Computed values

DFT-LDA predicts that Y-substituted m-phase Hf0.5Zr0.5O2 (P21/c) with an Y cation fraction of 6.25% and a compensating O-vacancy fraction of 1.56% (epitaxially strained to the (001) plane of the polar phase at +3% biaxial strain, in its own lowest-energy orientation, single Hf15Zr15Y2O63 SQS) (remark: not checked against measurements) has a mean strain-clamped static permittivity, electronic plus ionic of 18.4, a clamped out-of-plane static permittivity, with the long and twofold axes both in the film plane of 20.1, an average high-frequency dielectric constant ε∞ of 5.02, a smallest principal component of the clamped static dielectric tensor of 16.0, a middle eigenvalue of the static dielectric tensor at fixed strain of 19.0 and a largest principal static dielectric constant at fixed strain of 20.1. DFT-LDA predicts that anatase-phase TiO2 in which 1 Al and 1 Sb replace Ti atoms in a cell of 8 formula units (most stable configuration found, cell and ions fully relaxed, P-42m symmetry, ideal anatase axes (a ≤ b), single-domain response at fixed strain, T = 0 K) (remark: the same calculation in r2SCAN+rVV10 missed its lab check) has an average static dielectric constant of 29.2, a static κ along the a axis of 34.8, a b-axis static k value of 34.8 and a total (ionic + electronic) dielectric constant in the c direction of 17.9. r²SCAN+rVV10 with PBEsol's Born charges and ε∞ gives perovskite CaZrO3 ((001) film at +2% biaxial strain, space group P21/m, pseudocubic axes a ≤ b, single domain at 0 K and fixed strain) (remark: not checked against measurements) an average static dielectric constant of 56.2, a static dielectric constant εs normal to the film plane of 26.5, a static κ along the a axis of 43.2, a b-axis static k value of 98.9 and a total (ionic + electronic) dielectric constant in the c direction of 26.5. DFT-LDA gives polar orthorhombic (Pca21) ZrO2 ((011) epitaxial film, in-plane biaxial strain -1%) (remark: not checked against measurements) a mean strain-clamped static permittivity, electronic plus ionic of 23.9, an out-of-plane static dielectric constant at fixed strain of 25.6, an average high-frequency dielectric constant ε∞ of 5.51, a static dielectric constant along the long a axis at fixed strain of 20.6, a static relative permittivity εr along the b axis at constant strain of 26.2 and a clamped static relative permittivity along the polar axis c of 25.0. DFT-LDA gives perovskite SrTiO3 with 1 Ba for Sr in 4 formula units ((110) film at -2% biaxial strain, space group Pmm2, pseudocubic axes a ≤ b, single domain at 0 K and fixed strain) (remark: the same calculation in r2SCAN+rVV10 missed its lab check; functionals disagree over twofold along one direction; functionals disagree on how polar it is; for one orientation of the dopants; the cell is polar, so this may be a frozen ferroelectric's response; omits the quantum motion that keeps real SrTiO3 non-polar) an average static dielectric constant of 331, a static dielectric constant εs normal to the film plane of 419, a static κ along the a axis of 441, a b-axis static k value of 441 and a total (ionic + electronic) dielectric constant in the c direction of 109. r²SCAN+rVV10 with PBEsol's Born charges and ε∞ predicts that SrTiO3 in the perovskite structure with 1 Mg and 2 La substituting for Ti and Sr, respectively, per 4 f.u. (most favorable arrangement found, cell and ions relaxed, space group P1, pseudo-cubic axes with a ≤ b ≤ c, monodomain fixed-strain response at 0 K) (remark: this method missed its lab check; the cell is polar, so this may be a frozen ferroelectric's response; omits the quantum motion that keeps real SrTiO3 non-polar) has an average static dielectric constant of 90.7, a static κ along the a axis of 79.4, a b-axis static k value of 57.0 and a total (ionic + electronic) dielectric constant in the c direction of 136. r²SCAN predicts that monoclinic ZrO2, space group P21/c, anion-doped with nitrogen (3.12% of anion sites) and containing 1.56% compensating oxygen vacancies (Zr32O61N2 cell, energetically most favorable orientation of this phase when held to the polar phase's (111) plane at +2% equibiaxial strain) (remark: not checked against measurements) has a mean strain-clamped static permittivity, electronic plus ionic of 21.6, a zero-frequency out-of-plane permittivity, strain-clamped, with long axis roughly 55° and twofold axis roughly 55° from the film normal and the normal in the obtuse monoclinic angle of 22.0, an average high-frequency dielectric constant ε∞ of 5.08, a smallest principal component of the clamped static dielectric tensor of 18.4, a middle eigenvalue of the static dielectric tensor at fixed strain of 22.7 and a largest principal static dielectric constant at fixed strain of 23.7. r²SCAN+rVV10 gives tetragonal (P42/nmc) Hf0.5Zr0.5O2 with Sm on 6.25% of the cation sites and compensating vacancies on 1.56% of the O sites (stress-free, one quasi-random Hf15Zr15Sm2O63 cell) (remark: this method missed its lab check; the tetragonal cell is distorted, and is tetragonal only on average) a mean strain-clamped static permittivity, electronic plus ionic of 36.8, a smallest principal component of the clamped static dielectric tensor of 22.0, a middle eigenvalue of the static dielectric tensor at fixed strain of 40.0 and a largest principal static dielectric constant at fixed strain of 48.5. r²SCAN+rVV10 gives polar orthorhombic (Pca21) Hf0.5Zr0.5O2 with Ni on 9.38% of the cation sites and compensating vacancies on 4.69% of the O sites (stress-free, one quasi-random Zr15Hf14Ni3O61 cell) a mean strain-clamped static permittivity, electronic plus ionic of 22.9, a static dielectric constant along the long a axis at fixed strain of 19.4, a static relative permittivity εr along the b axis at constant strain of 23.5 and a clamped static relative permittivity along the polar axis c of 25.8. GGA-PBEsol predicts that zinc-doped ZrO2 in the polar Pca2_1 phase, Zn on 9.38% of cation sites with compensating V_O on 4.69% of O sites (stress-free, Zr29Zn3O61 SQS supercell, one configuration) has a mean strain-clamped static permittivity, electronic plus ionic of 25.8, a static dielectric constant along the long a axis at fixed strain of 23.0, a static relative permittivity εr along the b axis at constant strain of 26.4 and a clamped static relative permittivity along the polar axis c of 27.9. GGA-PBEsol gives SrTiO3 in the perovskite structure with 6 La and 6 Al substituting for Sr and Ti, respectively, per 8 f.u. (one quasi-random cell, stress-free, space group Ama2, pseudocubic axes a ≤ b ≤ c, single domain at 0 K and fixed strain) (remark: the same calculation in r2SCAN+rVV10 missed its lab check; omits the quantum motion that keeps real SrTiO3 non-polar) an average static dielectric constant of 32.4, a static κ along the a axis of 37.1, a b-axis static k value of 30.0 and a total (ionic + electronic) dielectric constant in the c direction of 30.0. r²SCAN predicts that neodymium-doped ZrO2 in the polar Pca2_1 phase, Nd on 6.25% of cation sites with compensating V_O on 1.56% of O sites (film orientation (001), +2% biaxial strain, Zr30Nd2O63 simulation cell, one quasi-random structure) (remark: not checked against measurements) has a mean strain-clamped static permittivity, electronic plus ionic of 29.6, an out-of-plane static dielectric constant at fixed strain of 32.2, an average high-frequency dielectric constant ε∞ of 4.95, a static dielectric constant along the long a axis at fixed strain of 23.0, a static relative permittivity εr along the b axis at constant strain of 33.6 and a clamped static relative permittivity along the polar axis c of 32.2. r²SCAN predicts that Gd-substituted m-phase ZrO2 (P21/c) with a Gd cation fraction of 12.5% and a compensating O-vacancy fraction of 3.12% (stress-free, Zr28Gd4O62 SQS supercell, one configuration) has a mean strain-clamped static permittivity, electronic plus ionic of 20.1, a smallest principal component of the clamped static dielectric tensor of 17.3, a middle eigenvalue of the static dielectric tensor at fixed strain of 20.7 and a largest principal static dielectric constant at fixed strain of 22.3. r²SCAN+rVV10 with PBEsol's Born charges and ε∞ predicts that a rutile TiO2 supercell (8 formula units) containing 1 oxygen vacancy and 2 Al substituting for Ti ((001) film, biaxial strain η = +1%, minimum-energy configuration among those sampled, Cm space group, ideal rutile coordinates with a ≤ b, single domain, strain-clamped, at 0 K) (remark: this method missed its lab check; undoped rutile TiO2 comes out much too soft) has an average static dielectric constant of 42.4, a static dielectric constant εs normal to the film plane of 70.2, a static κ along the a axis of 28.5, a b-axis static k value of 28.5 and a total (ionic + electronic) dielectric constant in the c direction of 70.3. DFT-LDA predicts that the layered Ruddlesden-Popper perovskite Sr5Ti4O13 ((001) film at 0% biaxial strain, space group Ccce, the ideal Ruddlesden-Popper cell's axes a ≤ b, single domain at 0 K and fixed strain) (remark: the same calculation in r2SCAN+rVV10 missed its lab check; functionals disagree on whether it's polar) has an average static dielectric constant of 207, a static dielectric constant εs normal to the film plane of 44.3, a static κ along the a axis of 288, a b-axis static k value of 288 and a total (ionic + electronic) dielectric constant in the c direction of 44.3. GGA-PBEsol gives tetragonal P42/nmc ZrO2 with Ga substituting 6.25% of the cation sites and charge-compensating vacancies on 1.56% of the O sites (epitaxially strained to the (001) plane of the polar phase at -1% biaxial strain, in its own lowest-energy orientation, single Zr30Ga2O63 SQS) (remark: the same calculation in r2SCAN+rVV10 missed its lab check) a mean strain-clamped static permittivity, electronic plus ionic of 41.1, an ε⊥ at constant strain (4-fold axis in-plane) of 53.1, a smallest principal component of the clamped static dielectric tensor of 20.2, a middle eigenvalue of the static dielectric tensor at fixed strain of 50.0 and a largest principal static dielectric constant at fixed strain of 53.2. r²SCAN+rVV10 predicts that monoclinic (P21/c) ZrO2 with Y on 12.5% of the cation sites and compensating vacancies on 3.12% of the O sites, with the dopants filling adjacent cation planes in turn, normal to the polar phase's a axis (fully relaxed Zr28Y4O62 supercell) has a mean strain-clamped static permittivity, electronic plus ionic of 19.0, an average high-frequency dielectric constant ε∞ of 4.70, a smallest principal component of the clamped static dielectric tensor of 16.0, a middle eigenvalue of the static dielectric tensor at fixed strain of 19.9 and a largest principal static dielectric constant at fixed strain of 21.2. GGA-PBEsol predicts that Si-substituted Hf0.5Zr0.5O2 with the tetragonal P42/nmc structure and an Si cation fraction of 6.25% (stress-free, Hf15Zr15Si2O64 SQS supercell, one configuration) (remark: the same calculation in r2SCAN+rVV10 missed its lab check; the tetragonal cell is distorted, and is tetragonal only on average; the cell is held, and may deform if free; functionals disagree widely) has a mean strain-clamped static permittivity, electronic plus ionic of 121.0, a smallest principal component of the clamped static dielectric tensor of 20.9, a middle eigenvalue of the static dielectric tensor at fixed strain of 51.0 and a largest principal static dielectric constant at fixed strain of 291.0. HSE gives monoclinic (P21/c) Hf0.5Zr0.5O2 with La on 6.25% of the cation sites and F on 3.12% of the anion sites (stress-free, one quasi-random Hf15Zr15La2O62F2 cell) a mean strain-clamped static permittivity, electronic plus ionic of 19.2, a smallest principal component of the clamped static dielectric tensor of 16.3, a middle eigenvalue of the static dielectric tensor at fixed strain of 19.6 and a largest principal static dielectric constant at fixed strain of 21.7. r²SCAN gives tetragonal (P42/nmc) Hf0.5Zr0.5O2 with Mg on 3.12% of the cation sites and compensating vacancies on 1.56% of the O sites (clamped to the polar phase's (111) plane at -1% biaxial strain, in its own lowest orientation, one quasi-random Zr16Hf15MgO63 cell) (remark: the same calculation in r2SCAN+rVV10 missed its lab check; the tetragonal cell is distorted, and is tetragonal only on average) a mean strain-clamped static permittivity, electronic plus ionic of 35.9, a clamped out-of-plane static dielectric constant, with the fourfold axis tilted about 55° from the normal of 36.8, a smallest principal component of the clamped static dielectric tensor of 20.2, a middle eigenvalue of the static dielectric tensor at fixed strain of 42.1 and a largest principal static dielectric constant at fixed strain of 45.4. GGA-PBEsol predicts that La-substituted m-phase ZrO2 (P21/c) with a La cation fraction of 6.25% and a compensating O-vacancy fraction of 1.56% (epitaxially strained to the (001) plane of the polar phase at +1% biaxial strain, in its own lowest-energy orientation, single Zr30La2O63 SQS) (remark: not checked against measurements) has a mean strain-clamped static permittivity, electronic plus ionic of 22.2, a static relative permittivity perpendicular to the film plane, strain held fixed, long axis along the normal and twofold axis lying in the plane of 18.4, an average high-frequency dielectric constant ε∞ of 5.30, a smallest principal component of the clamped static dielectric tensor of 18.2, a middle eigenvalue of the static dielectric tensor at fixed strain of 24.0 and a largest principal static dielectric constant at fixed strain of 24.5. DFT-LDA gives the P21/c monoclinic phase of ZrO2 with Sn dopants occupying 25% of cation sites (stress-free, Zr24Sn8O64 SQS supercell, one configuration) a mean strain-clamped static permittivity, electronic plus ionic of 19.9, a smallest principal component of the clamped static dielectric tensor of 15.8, a middle eigenvalue of the static dielectric tensor at fixed strain of 19.6 and a largest principal static dielectric constant at fixed strain of 24.2. DFT-LDA gives monoclinic (P21/c) HfO2 with Er on 6.25% of the cation sites and compensating vacancies on 1.56% of the O sites (clamped to the polar phase's (001) plane at 0% biaxial strain, in its own lowest orientation, one quasi-random Hf30Er2O63 cell) (remark: not checked against measurements) a mean strain-clamped static permittivity, electronic plus ionic of 17.0, a static relative permittivity perpendicular to the film plane, strain held fixed, long axis along the normal and twofold axis lying in the plane of 14.5, an average high-frequency dielectric constant ε∞ of 4.93, a smallest principal component of the clamped static dielectric tensor of 14.2, a middle eigenvalue of the static dielectric tensor at fixed strain of 18.0 and a largest principal static dielectric constant at fixed strain of 18.8. r²SCAN predicts that Sr-substituted m-phase HfO2 (P21/c) with a Sr cation fraction of 3.12% and a compensating O-vacancy fraction of 1.56% (epitaxially strained to the (111) plane of the polar phase at -1% biaxial strain, in its own lowest-energy orientation, single Hf31SrO63 SQS) (remark: not checked against measurements; the monoclinic phase is strongly distorted) has a mean strain-clamped static permittivity, electronic plus ionic of 22.7, a static out-of-plane κ at fixed strain, long axis ≈55° and twofold axis ≈55° from the film normal, normal within its acute angle of 20.5, an average high-frequency dielectric constant ε∞ of 4.49, a smallest principal component of the clamped static dielectric tensor of 15.4, a middle eigenvalue of the static dielectric tensor at fixed strain of 21.8 and a largest principal static dielectric constant at fixed strain of 31.1. r²SCAN+rVV10 gives La,Nb-codoped polar orthorhombic HfO2 (Pca2₁) with 6.25% La and 6.25% Nb on the cation sites (stress-free, Hf28La2Nb2O64 SQS supercell, one configuration) a mean strain-clamped static permittivity, electronic plus ionic of 23.4, a static dielectric constant along the long a axis at fixed strain of 20.6, a static relative permittivity εr along the b axis at constant strain of 25.6 and a clamped static relative permittivity along the polar axis c of 24.0. r²SCAN+rVV10 predicts that tetragonal (P42/nmc) ZrO2 with Y on 6.25% of the cation sites and compensating vacancies on 1.56% of the O sites (clamped to the polar phase's (001) plane at -3% biaxial strain, in its own lowest orientation, one quasi-random Zr30Y2O63 cell) (remark: this method missed its lab check) has a mean strain-clamped static permittivity, electronic plus ionic of 33.9, a total (electronic + ionic) out-of-plane dielectric constant at fixed strain, with the fourfold axis normal to the film of 20.1, a smallest principal component of the clamped static dielectric tensor of 20.1, a middle eigenvalue of the static dielectric tensor at fixed strain of 39.0 and a largest principal static dielectric constant at fixed strain of 42.6. r²SCAN gives Hf0.5Zr0.5O2:Te (Pca2₁, Te on 6.25% of cation sites) (stress-free, Hf15Zr15Te2O64 SQS supercell, one configuration) a mean strain-clamped static permittivity, electronic plus ionic of 24.7, a static dielectric constant along the long a axis at fixed strain of 22.5, a static relative permittivity εr along the b axis at constant strain of 26.8 and a clamped static relative permittivity along the polar axis c of 24.7. r²SCAN predicts that tetragonal P42/nmc HfO2 with Sc substituting 6.25% of the cation sites and charge-compensating vacancies on 1.56% of the O sites (epitaxially strained to the (111) plane of the polar phase at -2% biaxial strain, in its own lowest-energy orientation, single Hf30Sc2O63 SQS) (remark: the same calculation in r2SCAN+rVV10 missed its lab check; the tetragonal cell is distorted, and is tetragonal only on average) has a mean strain-clamped static permittivity, electronic plus ionic of 26.7, a clamped out-of-plane static dielectric constant, with the fourfold axis tilted about 55° from the normal of 25.4, a smallest principal component of the clamped static dielectric tensor of 16.5, a middle eigenvalue of the static dielectric tensor at fixed strain of 31.3 and a largest principal static dielectric constant at fixed strain of 32.3. DFT-LDA predicts that lutetium and tantalum co-doped tetragonal-phase ZrO2 (P42/nmc), at 3.12% and 3.12% of cation sites, respectively (stress-free, Zr30LuTaO64 SQS supercell, one configuration) (remark: the same calculation in r2SCAN+rVV10 missed its lab check; functionals disagree widely) has a mean strain-clamped static permittivity, electronic plus ionic of 42.3, a smallest principal component of the clamped static dielectric tensor of 21.1, a middle eigenvalue of the static dielectric tensor at fixed strain of 51.0 and a largest principal static dielectric constant at fixed strain of 55.0. r²SCAN+rVV10 predicts that Sn-substituted Hf0.5Zr0.5O2 with the tetragonal P42/nmc structure and an Sn cation fraction of 6.25% (epitaxially strained to the (001) plane of the polar phase at 0% biaxial strain, in its own lowest-energy orientation, single Hf15Zr15Sn2O64 SQS) (remark: this method missed its lab check) has a mean strain-clamped static permittivity, electronic plus ionic of 63.7, an ε⊥ at constant strain (4-fold axis in-plane) of 87.7, a smallest principal component of the clamped static dielectric tensor of 17.3, a middle eigenvalue of the static dielectric tensor at fixed strain of 80.2 and a largest principal static dielectric constant at fixed strain of 93.6. HSE predicts that tetragonal (P42/nmc) Hf0.5Zr0.5O2 with uncompensated vacancies on 3.12% of the O sites (stress-free, one quasi-random Hf16Zr16O62 cell) (remark: the same calculation in r2SCAN+rVV10 missed its lab check) has a mean strain-clamped static permittivity, electronic plus ionic of 61.3, a smallest principal component of the clamped static dielectric tensor of 18.1, a middle eigenvalue of the static dielectric tensor at fixed strain of 81.6 and a largest principal static dielectric constant at fixed strain of 84.2. DFT-LDA predicts that the P21/c monoclinic phase of ZrO2 with Ge dopants occupying 6.25% of cation sites (epitaxially strained to the (001) plane of the polar phase at -3% biaxial strain, in its own lowest-energy orientation, single Zr30Ge2O64 SQS) (remark: not checked against measurements) has a mean strain-clamped static permittivity, electronic plus ionic of 18.6, a static relative permittivity perpendicular to the film plane, strain held fixed, long axis along the normal and twofold axis lying in the plane of 15.7, an average high-frequency dielectric constant ε∞ of 5.30, a smallest principal component of the clamped static dielectric tensor of 15.6, a middle eigenvalue of the static dielectric tensor at fixed strain of 19.4 and a largest principal static dielectric constant at fixed strain of 20.8.